Relaxed structures from a DFT study of one H2 molecule on free-standing monolayer 1H-MoS2 with a vacancy of one Mo and all its six S neighbours

They can include metastable forms, forms that only their symmetry keeps from distorting, and reference structures, such as a clean host or a free molecule. Many lattices were held, and may come from another functional. Learned potentials proposed many of the starting structures, and made any amorphous part.

A sheet (2 H, 26 Mo and 48 S atoms, net moment 6 μB), relaxed in r2SCAN+rVV10:
76
Lattice="14.2902 8.2505 0 -14.2902 8.2505 0 0 0 17" pbc="T T F"
S -4.713 4.532 4.581
S -1.551 4.522 4.569
S 1.551 4.521 4.568
S 4.713 4.532 4.581
S -7.917 4.575 4.575
S 7.918 4.576 4.575
S -9.601 7.33 4.562
S -6.358 7.324 4.579
S -3.163 7.339 4.58
S 3.163 7.339 4.58
S 6.359 7.324 4.579
S 9.602 7.331 4.563
S 0 7.352 4.577
S -11.363 9.922 4.607
S 11.362 9.923 4.608
S -8.013 10.073 4.587
S -4.773 10.097 4.58
S 4.773 10.097 4.58
S 8.014 10.073 4.587
S -1.564 10.155 4.585
S 1.564 10.154 4.585
S -3.158 12.899 4.556
S 3.158 12.898 4.556
S 0 13.142 4.619
Mo -4.652 2.693 6.131
Mo 4.651 2.693 6.131
Mo -1.405 2.752 6.131
Mo 1.404 2.751 6.131
Mo -9.525 5.506 6.131
Mo -6.321 5.476 6.131
Mo -3.148 5.485 6.131
Mo 0 5.491 6.131
Mo 3.147 5.484 6.131
Mo 6.321 5.476 6.131
Mo 9.526 5.507 6.131
Mo -11.203 8.057 6.131
Mo 11.205 8.058 6.131
Mo -7.972 8.234 6.131
Mo 7.973 8.234 6.131
Mo -4.766 8.253 6.131
Mo -1.579 8.287 6.131
Mo 1.579 8.287 6.131
Mo 4.766 8.253 6.131
Mo -6.388 10.994 6.131
Mo -3.173 11.036 6.131
Mo 3.173 11.036 6.131
Mo 6.389 10.993 6.131
Mo 0 11.129 6.131
Mo -1.735 13.911 6.131
Mo 1.735 13.911 6.131
S 0 13.142 7.643
S -4.713 4.532 7.681
S -1.551 4.522 7.694
S 1.551 4.521 7.694
S 4.713 4.532 7.681
S -7.917 4.576 7.687
S 7.917 4.576 7.687
S -9.601 7.33 7.699
S -6.358 7.324 7.683
S -3.163 7.339 7.683
S 3.163 7.339 7.683
S 6.359 7.324 7.683
S 9.602 7.331 7.699
S 0 7.352 7.686
S -11.362 9.922 7.654
S 11.361 9.922 7.655
S -8.013 10.073 7.675
S -4.773 10.097 7.683
S 4.773 10.097 7.683
S 8.014 10.073 7.676
S -1.564 10.155 7.677
S 1.564 10.154 7.677
S -3.158 12.899 7.706
S 3.158 12.898 7.706
H -0.015 0.014 12.326
H 0.605 16.125 12.444

A sheet (2 H, 26 Mo and 48 S atoms, net moment 4 μB), relaxed in r2SCAN+rVV10:
76
Lattice="14.2902 8.2505 0 -14.2902 8.2505 0 0 0 17" pbc="T T F"
S -1.56 4.5 6.943
S 1.558 4.502 6.946
S 7.936 4.583 6.947
S -9.615 7.345 6.94
S -6.361 7.324 6.947
S -3.165 7.325 6.948
S -0.002 7.328 6.949
S 3.163 7.326 6.95
S 6.36 7.328 6.949
S 9.606 7.34 6.94
S -4.763 10.094 6.948
S 4.762 10.096 6.948
S 6.346 12.835 6.948
S -3.128 12.9 6.942
S 3.116 12.904 6.941
S -4.73 4.54 6.953
S 4.729 4.545 6.954
S -11.289 9.981 6.952
S 11.297 9.964 6.95
S -7.99 10.077 6.95
S -1.569 10.134 6.954
S 1.566 10.133 6.952
S 7.992 10.077 6.953
S -0.009 13.064 6.957
H 0.001 1.735 7.871
Mo -4.676 2.701 8.5
Mo -1.462 2.707 8.496
Mo 1.469 2.708 8.501
Mo 4.681 2.703 8.5
Mo -6.339 5.482 8.501
Mo -3.148 5.472 8.502
Mo -0.002 5.464 8.5
Mo 3.147 5.474 8.504
Mo 6.336 5.483 8.502
Mo 9.548 5.513 8.5
Mo 11.206 8.142 8.497
Mo -11.211 8.17 8.499
Mo -7.976 8.24 8.496
Mo -4.764 8.248 8.499
Mo 7.974 8.238 8.5
Mo -1.581 8.269 8.5
Mo 1.577 8.27 8.5
Mo 4.761 8.251 8.501
Mo -6.373 10.996 8.499
Mo -3.169 11.037 8.5
Mo 3.164 11.038 8.498
Mo 6.371 10.997 8.5
Mo 0.001 11.101 8.499
Mo 4.73 13.768 8.5
Mo -1.636 13.884 8.503
Mo 1.613 13.881 8.504
H -12.787 7.384 9.132
S 2.999 1.736 10.049
S -4.732 4.541 10.048
S 11.309 9.962 10.043
S -7.989 10.074 10.047
S -1.567 10.134 10.047
S 1.566 10.135 10.048
S 7.992 10.076 10.046
S -0.013 13.051 10.05
S -1.557 4.498 10.06
S 1.553 4.502 10.06
S 4.731 4.544 10.05
S 7.937 4.582 10.053
S -9.612 7.349 10.054
S -6.364 7.327 10.051
S -3.166 7.327 10.052
S -0.002 7.329 10.052
S 3.162 7.33 10.053
S 6.36 7.329 10.052
S 9.608 7.341 10.057
S -4.764 10.094 10.051
S 4.76 10.098 10.052
S 6.345 12.835 10.052
S -3.131 12.899 10.06
S 3.117 12.9 10.058

A sheet (2 H, 26 Mo and 48 S atoms, net moment 6 μB), relaxed in r2SCAN+rVV10:
76
Lattice="14.2902 8.2505 0 -14.2902 8.2505 0 0 0 17" pbc="T T F"
S -4.71 4.529 5.909
S -1.548 4.519 5.895
S 1.556 4.519 5.895
S 4.717 4.53 5.91
S -7.915 4.572 5.904
S 7.921 4.572 5.906
S -9.597 7.326 5.892
S -6.355 7.32 5.908
S -3.159 7.335 5.908
S 0.004 7.349 5.906
S 3.167 7.336 5.908
S 6.362 7.32 5.909
S 9.604 7.325 5.893
S -11.357 9.919 5.936
S 11.365 9.918 5.936
S -8.008 10.07 5.916
S -4.768 10.094 5.91
S 4.775 10.093 5.909
S 8.016 10.069 5.915
S -1.56 10.152 5.915
S 1.567 10.152 5.915
S -3.154 12.895 5.887
S 3.16 12.895 5.887
S 0.003 13.137 5.951
Mo -4.649 2.69 7.459
Mo -1.401 2.749 7.457
Mo 1.408 2.75 7.458
Mo 4.656 2.691 7.46
Mo -9.522 5.502 7.461
Mo -6.317 5.472 7.46
Mo -3.144 5.48 7.458
Mo 0.004 5.488 7.459
Mo 3.151 5.481 7.46
Mo 6.324 5.472 7.461
Mo 9.529 5.502 7.462
Mo -11.2 8.053 7.46
Mo 11.207 8.052 7.461
Mo -7.969 8.231 7.46
Mo -4.762 8.249 7.46
Mo 4.769 8.249 7.461
Mo 7.976 8.231 7.461
Mo -1.575 8.284 7.46
Mo 1.583 8.284 7.46
Mo -6.384 10.99 7.461
Mo -3.169 11.032 7.462
Mo 3.176 11.032 7.461
Mo 6.391 10.99 7.46
Mo 0.004 11.125 7.462
Mo -1.732 13.908 7.463
Mo 1.738 13.908 7.462
S -4.709 4.529 9.009
S -1.547 4.518 9.022
S 1.555 4.518 9.022
S 4.716 4.529 9.01
S -7.914 4.572 9.016
S 7.92 4.572 9.017
S -9.598 7.326 9.029
S -6.355 7.32 9.012
S -3.159 7.334 9.011
S 0.004 7.348 9.014
S 3.166 7.335 9.012
S 6.362 7.32 9.013
S 9.604 7.327 9.03
S -11.356 9.92 8.982
S 11.365 9.919 8.982
S -8.009 10.069 9.005
S -4.769 10.092 9.012
S 4.776 10.093 9.012
S 8.016 10.07 9.004
S -1.56 10.15 9.007
S 1.568 10.15 9.007
S -3.154 12.895 9.037
S 3.161 12.895 9.036
S 0.004 13.137 8.974
H -0.366 1.643 10.995
H 0.367 1.691 11.113

A sheet (2 H, 26 Mo and 48 S atoms, net moment 4 μB), relaxed in r2SCAN+rVV10:
76
Lattice="14.2902 8.2505 0 -14.2902 8.2505 0 0 0 17" pbc="T T F"
S -1.552 4.514 6.948
S 1.554 4.514 6.948
S -7.916 4.575 6.946
S 7.919 4.576 6.945
S -9.594 7.33 6.935
S -6.352 7.321 6.948
S 6.355 7.322 6.949
S 9.597 7.331 6.937
S -4.765 10.094 6.949
S 4.769 10.094 6.95
S -3.155 12.9 6.928
S 3.158 12.899 6.927
S -4.713 4.533 6.955
S 4.715 4.535 6.954
S -3.157 7.331 6.952
S 0.002 7.344 6.951
S 3.16 7.332 6.952
S -11.318 9.929 6.977
S 11.321 9.929 6.978
S -8.002 10.072 6.957
S 8.006 10.071 6.959
S -1.56 10.153 6.952
S 1.562 10.153 6.952
S 0.001 13.148 6.977
H 0.001 2.13 7.464
Mo -4.656 2.692 8.505
Mo -1.433 2.719 8.51
Mo 1.435 2.719 8.51
Mo 4.659 2.693 8.503
Mo -9.523 5.507 8.501
Mo -6.319 5.476 8.502
Mo -3.138 5.473 8.505
Mo 0.001 5.48 8.507
Mo 3.14 5.474 8.505
Mo 6.322 5.476 8.502
Mo 9.526 5.507 8.501
Mo -11.193 8.075 8.504
Mo 11.196 8.075 8.505
Mo -7.964 8.232 8.501
Mo -4.76 8.249 8.5
Mo 4.763 8.249 8.501
Mo 7.967 8.232 8.502
Mo -1.575 8.286 8.502
Mo 1.578 8.286 8.502
Mo -6.38 10.993 8.5
Mo -3.166 11.036 8.499
Mo 3.169 11.035 8.5
Mo 6.383 10.993 8.501
Mo 0.001 11.13 8.498
Mo -1.725 13.91 8.499
Mo 1.728 13.91 8.499
H 0.002 2.14 9.561
S -11.313 9.929 10.035
S 11.316 9.928 10.036
S -8 10.071 10.044
S 8.003 10.07 10.046
S -1.558 10.156 10.047
S 1.561 10.155 10.048
S 0.001 13.148 10.019
S -4.715 4.534 10.054
S -1.553 4.519 10.067
S 1.556 4.519 10.067
S 4.717 4.535 10.053
S -7.917 4.575 10.057
S 7.92 4.575 10.056
S -9.591 7.329 10.069
S -6.352 7.323 10.054
S -3.158 7.335 10.053
S 0.002 7.348 10.056
S 3.16 7.335 10.053
S 6.355 7.322 10.054
S 9.595 7.329 10.07
S -4.764 10.096 10.051
S 4.767 10.095 10.052
S -3.154 12.899 10.072
S 3.157 12.899 10.073

A sheet (2 H, 26 Mo and 48 S atoms, net moment 6 μB), relaxed in r2SCAN+rVV10:
76
Lattice="14.2902 8.2505 0 -14.2902 8.2505 0 0 0 17" pbc="T T F"
H 0.339 1.818 5.812
H -0.323 1.715 6.135
S -9.595 7.325 8.045
S 9.607 7.325 8.046
S -3.153 12.893 8.038
S 3.163 12.892 8.038
S -4.706 4.526 8.064
S -1.545 4.515 8.051
S 1.556 4.515 8.051
S 4.717 4.528 8.064
S -7.911 4.57 8.058
S -6.352 7.318 8.061
S -3.157 7.332 8.062
S 0.006 7.346 8.059
S 3.168 7.333 8.062
S 6.364 7.318 8.062
S -11.355 9.918 8.091
S 11.368 9.916 8.091
S -8.008 10.068 8.069
S -4.767 10.091 8.062
S -1.559 10.149 8.067
S 1.569 10.149 8.067
S 4.778 10.091 8.062
S 8.019 10.067 8.07
S -6.367 12.821 8.058
S 0.005 13.135 8.101
Mo -4.645 2.687 9.614
Mo -1.397 2.747 9.615
Mo 1.41 2.747 9.614
Mo 4.657 2.689 9.614
Mo -9.52 5.5 9.613
Mo -6.314 5.47 9.614
Mo -3.141 5.478 9.614
Mo 0.006 5.485 9.613
Mo 3.152 5.479 9.614
Mo 6.326 5.47 9.614
Mo 11.21 8.05 9.614
Mo -11.197 8.052 9.613
Mo -7.967 8.229 9.613
Mo -4.759 8.247 9.613
Mo 4.771 8.247 9.613
Mo 7.978 8.229 9.614
Mo -1.573 8.281 9.613
Mo 1.585 8.282 9.613
Mo -6.383 10.988 9.613
Mo -3.167 11.03 9.613
Mo 3.178 11.03 9.613
Mo 6.394 10.988 9.614
Mo 0.005 11.123 9.613
Mo -4.76 13.751 9.614
Mo -1.73 13.906 9.613
Mo 1.74 13.906 9.613
S -11.356 9.917 11.137
S 11.369 9.916 11.137
S 0.005 13.135 11.124
S -4.706 4.526 11.164
S -1.544 4.516 11.177
S 1.556 4.516 11.177
S 4.717 4.528 11.164
S -7.912 4.57 11.17
S -9.595 7.325 11.182
S -6.352 7.318 11.165
S -3.156 7.333 11.165
S 0.006 7.346 11.167
S 3.168 7.333 11.165
S 6.363 7.318 11.166
S 9.607 7.324 11.183
S -8.008 10.068 11.158
S -4.767 10.091 11.165
S -1.558 10.149 11.159
S 1.569 10.149 11.159
S 4.778 10.091 11.165
S 8.019 10.067 11.158
S -6.367 12.82 11.169
S -3.152 12.893 11.188
S 3.163 12.893 11.188
